Calculated properties

optB88-vdW//r²SCAN+rVV10 predicts that MoO2Cl2 adsorbed on a full inhibitor layer of ethanol (bound by EtOH + OH* → C2H5O* + H2O; 3.4 per nm²), less one molecule per cell, on amorphous SiO2 with 4.1 OH per nm² (1.45 nm² cell) (remark: not checked against measurements; one patch of a glass that a learned potential made; the slab has a lower form) has an energy change on adsorption of the intact molecule (negative if bound) of -0.73 eV.